First-principles data

We ran r2SCAN on HSE06 geometries on an yttrium–zirconium defect pair (YHf–ZrHf) in polar orthorhombic HfO2 (Pca21) (charge +1, spin 1, about C1 symmetry) (remark: the electron may be partly the host's own) and found that its spin population summed over all Hf atoms is -0.07 electrons, its spin population summed over all O atoms is 2.07 electrons, its spin population summed over all Y atoms is 0.00 electrons and its spin population summed over all Zr atoms is 0.00 electrons.